{"formula": "CaCu4Cd2", "sg": "I4/mmm", "case": "(101) surface", "xc": "DFT (r2SCAN)", "surface energy [J/m2]": 0.9}
{"formula": "Cu2Ag6Zn3Si2", "sg": "I-43m", "xc": "DFT (r2SCAN)", "mean linear thermal expansion at 300 K in the full quasi-harmonic approximation by r2SCAN [10⁻⁶/K]": 24.6, "share of the positive part of the expansion at 300 K that modes with a negative Grüneisen parameter cancel, by r2SCAN [%]": 0.00, "mismatch between 21 × 10⁻⁶/K and the mean linear thermal expansion at 300 K by r2SCAN [10⁻⁶/K]": 0.3}
{"formula": "BiSbCl6", "sg": "Pmn21", "xc": "DFT (r2SCAN)", "volume [Å³/atom]": 29}
{"formula": "MgSnVO3F3", "sg": "P21, no. 4", "xc": "r2SCANh", "remark": "the magnetic order is undecided", "largest atomic moment [μB]": 1.49, "magnetisation [T]": 0.23, "lead of parallel spins over the best other order [meV per magnetic atom]": 0.0}
{"formula": "NaLiMg2Al(PO4)3", "sg": "Iba2", "case": "(010) surface", "xc": "DFT (r2SCAN)", "surface energy [J/m2]": 1.6}
{"formula": "GdFeNi4", "sg": "Pmma, no. 51", "case": "(101) face", "xc": "DFT (r2SCAN)", "surface energy [J/m2]": 2.0}
{"formula": "CsTl4Al5Ge5O20", "sg": "P-4", "xc": "hybrid DFT (HSE06)", "volume [Å³/atom]": 19}
{"formula": "CdRh2S4", "sg": "Fd-3m, no. 227", "xc": "DFT (r2SCAN)", "volume [Å³/atom]": 19}
{"formula": "NdHf3S6", "sg": "I41/amd", "xc": "r2SCAN+rVV10", "least plasma energy over polarisations [eV]": 2.41, "ratio of the second-greatest to the greatest of the three principal plasma energies": 1, "share of sunlight that a flat surface absorbs [%]": 55, "transmittance of daylight through a film 10 nm thick [%]": 83, "plasmonic quality −ε1/ε2 at 633 nm": 0.00, "reflectance at 633 nm [%]": 8}
{"formula": "Rb3BaYZrSb4", "sg": "P1, no. 1", "xc": "DFT (r2SCAN)", "density [g/cm³]": 4.02, "energy above competing phases [meV/atom]": 55, "cohesive energy [eV/atom]": 3.28}
{"formula": "LaRu2Si2", "sg": "I4/mmm, no. 139", "xc": "DFT (r2SCAN)", "bulk modulus [GPa]": 126}
{"formula": "AuVO3", "sg": "Imma", "case": "(100) surface", "xc": "DFT (r2SCAN)", "ionization energy [eV]": 5.9}
{"formula": "Mn3ScO6", "sg": "Ia-3", "xc": "DFT (r2SCAN)", "energy of formation [eV/atom]": -2.5}
{"formula": "ScHfPt6", "sg": "Fm-3m, no. 225", "case": "(100) face", "xc": "DFT (r2SCAN)", "surface energy [J/m2]": 2.4}
{"formula": "CaCo2O4", "sg": "Pnma", "case": "(302) surface, no spin", "xc": "r2SCAN+rVV10", "surface energy [J/m2]": 2.4}
{"formula": "ZnGeN2", "sg": "I-42d, no. 122", "case": "temperature: 300, mass of: Zn, mass: 40.0", "xc": "Boltzmann equation in the hybrid HSE06, with Zn's mass set to 40", "share of the lattice thermal conductivity that is tunnelling between modes at 300 K by the Boltzmann equation in HSE06, with one element's mass changed [%]": 0.64, "share of the heat-carrying phonons' scattering that is by four-phonon collisions at 300 K by the Boltzmann equation in HSE06, with one element's mass changed [%]": 3.0, "free path beyond which half of the heat is carried at 300 K by the Boltzmann equation in HSE06, with one element's mass changed [nm]": 326.0, "lattice thermal conductivity along a at 300 K by the Boltzmann equation in HSE06, with one element's mass changed [W/(m K)]": 74.08, "lattice thermal conductivity along b at 300 K by the Boltzmann equation in HSE06, with one element's mass changed [W/(m K)]": 74.08, "lattice thermal conductivity along c at 300 K by the Boltzmann equation in HSE06, with one element's mass changed [W/(m K)]": 88.78}
{"formula": "Al2GeTe", "sg": "I-42d, no. 122", "case": "carriers: holes", "xc": "PBEsol, with HSE06's band energies", "hole mobility from full matrix elements, along the best axis [cm²/(V s)]": 430, "hole mobility in the basal plane, where the crystal is tetragonal, trigonal or hexagonal [cm²/(V s)]": 430, "hole mobility along c, where the crystal is tetragonal, trigonal or hexagonal [cm²/(V s)]": 280, "weighted hole mobility, the mobility times the density-of-states mass to the power 3/2 [cm²/(V s)]": 88, "momentum relaxation time of holes [fs]": 98, "size of the Seebeck coefficient with 10¹⁸ holes per cm³, by that model [μV/K]": 340}
{"formula": "ordered ScTa0.1Nb0.9O4", "sg": "C2, no. 5", "xc": "DFT (r2SCAN)", "bulk modulus [GPa]": 203}
{"formula": "ScAlTeO6", "sg": "P42nm, no. 102", "case": "(100) face", "xc": "DFT (r2SCAN)", "surface energy [J/m2]": 1.4}
{"formula": "Sn2GeRuS4", "sg": "Cc, no. 9", "xc": "hybrid DFT (HSE06)", "theoretical least direct gap [eV]": 1.65}
{"formula": "BaNi2Ge2", "sg": "I4/mmm, no. 139", "xc": "DFT (r2SCAN)", "energy of formation [eV/atom]": -0.5}
{"formula": "SrV2O5", "sg": "Pmmn, no. 59", "xc": "r2SCAN+U", "shear modulus [GPa]": 46, "Young's modulus [GPa]": 113}
{"formula": "K6Cd3V4S16", "sg": "I-43d, no. 220", "case": "temperature: 300", "xc": "Boltzmann equation in PET-MAD, on a structure that the potential relaxed and DFT didn't", "mean lattice thermal conductivity at 300 K by the Boltzmann equation in a learned potential [W/(m K)]": 0.51, "lattice thermal conductivity in its best direction at 300 K by the Boltzmann equation in a learned potential [W/(m K)]": 0.51, "lattice thermal conductivity in its worst direction at 300 K by the Boltzmann equation in a learned potential [W/(m K)]": 0.51, "ratio of the best direction's lattice thermal conductivity to the worst's at 300 K by the Boltzmann equation in a learned potential": 1.00, "mean lattice thermal conductivity with one isotope of each element at 300 K by the Boltzmann equation in a learned potential [W/(m K)]": 0.52, "mean width of the phonons, as a share of their frequency, at 300 K by the Boltzmann equation in a learned potential [%]": 6.27}
{"formula": "MoSi2", "sg": "P6222, no. 180", "xc": "DFT (r2SCAN)", "bulk modulus [GPa]": 221, "measured": "MoSi2 (tetragonal, I4/mmm): bulk modulus = 191.8 GPa (about 95% dense, 5.991 g/cc)"}
{"formula": "AlSiP", "sg": "P3m1", "xc": "r2SCAN+rVV10", "lattice thermal conductivity along a at 300 K by the Boltzmann equation in r2SCAN [W/(m K)]": 92.27, "lattice thermal conductivity along b at 300 K by the Boltzmann equation in r2SCAN [W/(m K)]": 92.27, "lattice thermal conductivity along c at 300 K by the Boltzmann equation in r2SCAN [W/(m K)]": 75.72, "free path beyond which half of the heat is carried at 300 K by the Boltzmann equation in r2SCAN [nm]": 271.2, "mean lattice thermal conductivity with one isotope of each element at 300 K by the Boltzmann equation in r2SCAN [W/(m K)]": 87.97, "share of the heat-carrying phonons' scattering that is by four-phonon collisions at 300 K by the Boltzmann equation in r2SCAN [%]": 7.7}
{"formula": "Rb3Li4Mg4H5F10", "sg": "Amm2", "xc": "the Bethe-Salpeter equation (on r2SCAN's bands)", "binding energy of the lowest singlet exciton by the Bethe-Salpeter equation [eV]": 1.052, "height of the lowest singlet exciton above the lowest triplet [meV]": 824.2, "best-polarised oscillator strength of the first bright exciton [per nm³]": 4.1, "total oscillator strength of the first bright exciton [per nm³]": 1.36, "separation of the lowest singlet from the first that isn't dark [meV]": 0.000, "height of the first bright exciton above the lowest singlet [meV]": 0.000}
{"formula": "Sc5ZrN4", "sg": "C2/m, no. 12", "xc": "DFT (r2SCAN)", "bulk modulus [GPa]": 150}
{"formula": "Ti5Ge3", "sg": "P63/mcm", "xc": "DFT (r2SCAN)", "bulk modulus [GPa]": 139}
{"formula": "Zn2SiS2", "sg": "Imm2", "xc": "hybrid DFT (HSE06)", "volume [Å³/atom]": 20}
{"formula": "Y5Pt4AuSnSb4", "sg": "I-4", "xc": "DFT (r2SCAN)", "volume [Å³/atom]": 24}
{"formula": "KCa2CuV2O8", "sg": "P-1, no. 2", "xc": "hybrid DFT (HSE06)", "theoretical band gap [eV]": 3.3}
{"formula": "LaBiO2Te", "sg": "Cmcm", "case": "(131) surface", "xc": "DFT (r2SCAN)", "surface energy [J/m2]": 0.6}